DFT results

ordered Cd$_{0.5}$Zn$_{0.5}$Te in No. 156 by DFT-PBEsol (remark: without LO-TO splitting) -> maximum zone-center phonon frequency (no LO-TO splitting) 175 cm^-1